Within DFT-r2SCAN, the (100) surface of Ho6Ni2Ga (Immm) (no spin) is found to have a workfunction of 2.9 eV.